LDA gives Sr4Ti4O11 (#38) a net magnetic moment μ of 0.00 μB per atom.